First-principles data

At the DFT-r2SCAN level, Cu2InAlSe3S (space group P1) shows a static k value of 10.6.
According to DFT-r2SCAN, Ca3GeS4 (space group Pmm2) has a static k value of 51.4.
According to r2SCAN+U and HSE06, K₂PbNiN₆O₁₂ (space group Fm-3, cubic) has a static k value of 8.4.
At the DFT-r2SCAN level, Bi2B8O15 (space group P-1) shows a static k value of 7.1.
According to DFT-r2SCAN, Al₄CdAs₄Se (space group R3m, rhombohedral) has a static k value of 10.3.
According to DFT-r2SCAN, copper gallium aluminum selenide (Cu₃GaAl₂Se₆) (space group C2, monoclinic) has a static k value of 9.8.
At the DFT-r2SCAN level, Cs2NaAu3(CN)6 (space group P63/mmc) shows a static k value of 5.3.
At the r2SCAN+U and HSE06 level, palladium chromium fluoride (PdCrF₆) (space group P-1, triclinic) shows a static k value of 5.8.
According to r2SCAN+U and HSE06, Fe3Si2O8 (space group P21/c) has a static k value of 10.9.
At the r2SCAN and r2SCAN+rVV10 level, MoWTe₂Se₂ (space group P-6m2, hexagonal) shows a static k value of 14.7.
According to DFT-r2SCAN, Li₄P₂O₇ (space group P-1, triclinic) has a static k value of 5.2.
According to r2SCAN and r2SCAN+rVV10, yttrium indium selenide (YInSe₂) (space group R-3m, rhombohedral) has a static k value of 29.8.
At the r2SCAN and r2SCAN+rVV10 level, CuC4ONH7Cl (space group C2/m) shows a static k value of 3.4.
According to DFT-r2SCAN, strontium magnesium copper phosphide (Sr₃Mg₂Cu₂P₄) (space group P-3m1, trigonal) has a static k value of 15.2.
At the DFT-r2SCAN level, BaAg2SnS4 (space group I222) shows a static k value of 12.0.
According to r2SCAN+U and HSE06, Co₂Sr₃O₄Cl₂ (space group I4/mmm, tetragonal) has a static k value of 11.4.